Calculated properties

Task: estimate the Boltzmann equation in r2SCAN result for CsLuO2 [P6_3/mmc, #194] (temperature: 300).
Answer: mean lattice thermal conductivity in r2SCAN at 300 K 8 W/(m K)

Q: What does r2SCAN+rVV10 give for NaTlI [Cmcm, #63]?
A: The density is 6.01 g/cm³, the energy above competing phases is 96 meV/atom, the cohesive energy is 2.53 eV/atom and the states at Fermi level is 0.26 per eV per atom.